Computed values

Co2VAl (Fm-3m) / r2SCAN / modulus of rigidity (G) 122 GPa / modulus of elasticity in tension 306 GPa
Hf2CuSi4 (171) surface (Cmcm) / r²SCAN+rVV10 / surface energy σ 2.02 J/m^2